DFT results

HSE06 hybrid DFT gives tetragonal Ni5PTe2 [I4/mmm, #139] (same cell size and shape as Ni5AsTe2) a computed bandgap of 0.00 eV. GGA-PBEsol predicts that Cd3HgTe4 [Amm2] has a highest Gamma-point phonon wavenumber of the calculated cell of 157.8 1/cm and an E_mix (ref. CdTe and HgTe, both P42/mnm) of 3.208 meV/atom.